First-principles data

Hf2Mn2Al3 (P6/mmm) / DFT-LDA (remark: not the ground state) / density of states within about 0.4 eV of the Fermi energy: 0.952 states/eV per atom / spin polarization P close to the Fermi level: 8.42 % / largest single-site spin moment (m_max): 1.820 Bohr magnetons
ScTiAuGa (P4mm) / MACE-MPA-0 (machine-learned potential) / polycrystalline shear modulus in the Voigt-Reuss-Hill approximation: 43.11 GPa / E_Hill: 113.2 GPa / elastic stiffness coefficient c11: 139.2 GPa / elastic stiffness coefficient c12: 60.38 GPa / elastic stiffness coefficient c13: 93.79 GPa / elastic stiffness coefficient c33: 145.8 GPa